Computed values

Compound & Space group & Case & Functional & Remark & Result \\
\hline
Si–C bond cleavage in the SiC or SiCO cluster model Si(CH$_2$SiH$_3$)$_2$(OH)-CH$_2$SiH$_3$ by HF in aqueous solution & - & 3 further explicit waters, etchant at 1 mol/L, dissociative path & LC-ωPBE-D3(BJ)/SMD//B3LYP-D4 & this method missed its lab check & Gibbs energy barrier at 25 °C (largest rise from the reactants or any minimum reached first) 151.3 kJ/mol; log10 of the Eyring rate per bond in s⁻¹ (25 °C, 1 mol/L of etchant) -13.7 \\
single Pt atom adsorbed on a suspended h-BN monolayer & - & - & r²SCAN+rVV10 & such values missed their lab check & transition level above valence band (+1/0) -0.39 eV; transition level relative to the vacuum level (+1/0) -6.44 eV; transition level above valence band (0/-1) 3.42 eV; transition level relative to the vacuum level (0/-1) -2.62 eV \\
porous OSG low-k dielectric (SiCOH) with Si:CH3 = 3:2 (represented by Si$_{27}$C$_{18}$O$_{45}$H$_{54}$) & - & one CO molecule & r²SCAN+rVV10 & not checked against measurements; the glass is a bond-switching model & solution energy at the lowest site (from the free gas, negative if bound, median over 5 cells) -0.23 eV; solution energy at the lowest site with zero-point energy (from the free gas, negative if bound, median over 5 cells) -0.21 eV \\
TiAl & P4/mmm & O trapped at a vacancy of Al, O next to 1 Al and 4 Ti, one Ti atom moved from its own site to a site of Al, including the vacancy's formation, O taken from H2O with release of H2, removed Al referred to the pure element & r²SCAN+rVV10 on rescaled r²SCAN geometries & not checked against measurements; run without spin, though r2SCAN would give the crystal moments & solution energy (without zero-point energy) 0.37 eV; solution energy (with zero-point energy from r2SCAN) 0.15 eV \\
the gas-phase dissociative ionization e⁻ + GeFCl → GeCl + F⁺ + 2 e⁻ & - & - & ωB97M-V//ωB97X-D3(BJ) & not checked against measurements & thermochemical threshold energy at 0 K 22.86 eV \\
α-cristobalite SiO2(101) with 4.9 single silanols per nm² & - & C atom (in C7H11NZr; bonded to H, 2 C and Zr; one of 5 alike) of the adsorbed product of the step O-Zr(C5H5)(NMe2)2* + H → O-Zr(C5H5)(NMe2)* + HNMe2 (earlier: ZrCp(NMe2)3 binds at O-H and loses NMe2 as HNMe2), coverage 0.61 per nm² & HSE06 ΔSCF on r²SCAN+rVV10 geometries & its lab check passed, but had no case like this; the product may have lower forms & core-level C 1s binding energy (from the vacuum level of the adsorbate-free surface, calibrated to one measured line) 289.80 eV \\
cubic Y2O3 & Ia-3 & vacancy of O, charge -1, spin 1/2, about C1 symmetry, nucleus: Y with 5 O at 2.25 to 2.37 Å, with the most spin & r²SCAN on HSE06 geometries & - & net spin on the atom (in its Voronoi cell) 0.270 electrons \\
CoSi2 & Fm-3m & Nb on Si's site & RPBE & not checked against measurements & formation energy relative to that of Nb's most stable site (extreme Co-rich limit, where a native defect costs no energy) 0.02 eV; formation energy relative to that of Nb's most stable site (extreme Si-rich limit, where a native defect costs no energy) 0.48 eV; formation energy relative to that of Nb's most stable site (chemical potentials midway between their two extremes) 0.25 eV \\
reaction IrCp(CO)2(g) + 1/2 H2(g) → Ir(s) + CpH(g) + 2 CO(g) & - & - & ωB97M(2) with measured sublimation enthalpies & the same calculation in ωB97M-V missed its lab check & reaction enthalpy at 298 K 1.57 eV \\
silicon & - & Pt–Na defect pair (Pt$_{\mathrm{Si}}$–Na$_{\mathrm{i}}$), net spin 1 μB at charge 0 and 0 μB at charge -1 & r2SCAN meta-GGA & the spin is unsure; such barriers missed their lab check, and real ones can be far lower & classical capture barrier from the configuration-coordinate curves (electron capture at charge 0) 0.00 eV; Marcus capture barrier (electron capture at charge 0) 0.00 eV; Marcus capture barrier (hole capture at charge -1) 0.79 eV \\
clean Ru(0001) surface & - & Hf atom (in C13H17HfO; bonded to O and 10 C, and to 2 Ru of the surface) of reacted Hf(MeCp)2Me(OMe) (split into C13H17HfO (on Ru) and CH3 (on Ru)), coverage 0.63 per nm² & PBEsol ΔSCF on r²SCAN+rVV10 geometries & not checked against measurements; other products may be lower; less sure for a transition metal in a compound & core-level Hf 4f7/2 binding-energy shift (relative to Hf bonded to O and 11 C in gaseous Hf(MeCp)2Me(OMe), after adding the adsorbate-free surface's work function) 0.13 eV \\
Ga vacancy near the interface of amorphous HfO$_2$ on amorphous InGa$_3$Zn$_2$O$_8$ & - & 3.0 Å into the amorphous InGa3Zn2O8 from interface 1 & TASK & one site in one model; shallow levels aren't counted; includes a wider rearrangement of the stack & stable charge with the Fermi level at the VBM of amorphous InGa3Zn2O8 0.00 e; stable charge with the Fermi level at the CBM of amorphous InGa3Zn2O8 -3 e \\